First-principles data

Formula  Case  Theory  Remark  Result
clean (0001) facet of Ru  reaction HfCp(NMe2)3 → C11H22HfN3* + H* (by C-H scission; HfCp(NMe2)3 = (cyclopentadienyl)tris(dimethylamido)hafnium) at a full inhibitor layer of trichloro(propyl)silane (bound by Si(nPr)Cl3 → SiC3H7Cl* + 2 Cl*; 1.3 per nm²), A = 1.57 nm² per cell  r2SCAN+rVV10  not checked against measurements; the inhibitors move aside, over an unknown barrier  transition-state energy (relative to the separated reactants) -1.48 eV; activation barrier (from the adsorbed state) 1.19 eV; shift of the transition-state energy by the inhibitor (inhibited less uninhibited surface, each at its best site) 1.58 eV; reaction energy (from the separated reactants to the adsorbed products) -2.09 eV
SiOCH, modeled as methylated amorphous SiO2 with 2.8 Si-CH3 and 1.4 OH per nm²  reaction O-[C3H9Si]* + RuCp2 → O-Ru(C5H5)* + [C3H9Si]C5H5 (RuCp2 = bis(cyclopentadienyl)ruthenium) at a full inhibitor layer of (dimethylamino)trimethylsilane (bound by SiMe3(NMe2) + H* → SiC3H9* + C2H7N; 0.7 per nm²), A = 1.45 nm² per cell  r2SCAN+rVV10  not checked against measurements; a higher saddle may lie on the way; from a constrained structure, not a true saddle; one patch of a glass that a learned potential made; the slab may have a lower form  transition-state energy (relative to the separated reactants) 2.94 eV; activation barrier (from the adsorbed state) 3.56 eV